We ran DFT (r2SCAN) on Nb13V2O15 [P4/mmm, #123] and found that its formation energy is -2.21 eV atom⁻¹.
When BaCa4Te5 [I4/mmm, #139] is calculated with r2SCAN+rVV10, the computed E_gap is 1.76 eV.
We ran DFT (PBEsol) on the (210) surface of Ti3Ni8Zn5 [Pm-3m] (no spin) and found that its E_surf is 2.18 J m-2.
When a Na3BI6(110) slab [C2/m, #12] is calculated with DFT (r2SCAN), the E_surf is 0.09 J m-2.
We ran DFT (r2SCAN) on Be15SiB2C6 [P-4m2, #115] and found that its bulk modulus B is 194 GPa.
We ran r2SCAN+rVV10 on Zr2SnS6 [P3m1, #156] and found that its ρ is 3.96 g/cc, its formation energy ΔEcp relative to the most competing phases is 1 meV per atom and its cohesive energy per atom is 5.13 eV atom⁻¹.
When niobium monophosphide [P-6m2, #187] is calculated with DFT (r2SCAN), the formation energy is -1.10 eV atom⁻¹.
We ran r2SCAN+rVV10 on calcium scandium oxide [Pnma, #62] and found that its bulk modulus B is 161 GPa.
When Ni4AgZn4Al [P4/m, #83] is calculated with the RPA on the bulk modulus (on r2SCAN's orbitals), the RPA bulk modulus is 134 GPa.
When Tc2ZnSi3 [Amm2] is calculated with hybrid DFT (HSE06), the HSE06 bulk modulus is 226 GPa, the modulus of rigidity from HSE06 is 176 GPa and the HSE06 Young's modulus is 418 GPa.
When YCu3InTc3O12 [R-3, #148] is calculated with r2SCAN+U, the computed min. direct gap is 0.83 eV.
We ran DFT (r2SCAN) on LiMg2CoFeS5 [P3m1, #156] and found that its formation energy is -1.04 eV atom⁻¹.
We ran r2SCAN+rVV10 on a palladium phosphide sulfide(100) slab [Pbcn, #60] and found that its E_surf is 0.24 J m-2.
When BiMnRhSe4 [Imma, #74] is calculated with r2SCAN+rVV10, the volume per atom is 24.1 Å³ per atom.
We ran r2SCAN+rVV10 on AgCu2PO4 [P-1, #2] (remark: the magnetic order is undecided) and found that its largest atom-resolved magnetic moment is 0.67 Bohr magnetons, its net magnetization is 0.00 T, its magnitude of the spin polarisation P at the Fermi energy is 2 % and its energy of the lowest non-ferromagnetic order relative to the ferromagnetic state is 4 meV per magnetic atom.
We ran DFT (r2SCAN) on a Cr5S8(31-2) slab [C2/m, #12] and found that its E_surf is 0.70 J m-2.